C₆H₆NBr [P2₁/m] | r²SCAN+rVV10 | hole mass along the b-axis: 3.4 m₀ | hole mass 14° off the ab-plane normal: 5.1 m₀
CdCs₅F₁₅Ni₄ [P6₃/mmc] | r²SCAN+U | nearest-neighbour bond length d(Ni–F): 2.00 Å | nearest-neighbour bond length d(Cd–F): 2.25 Å | nearest-neighbour bond length d(Cs–F): 3.05 Å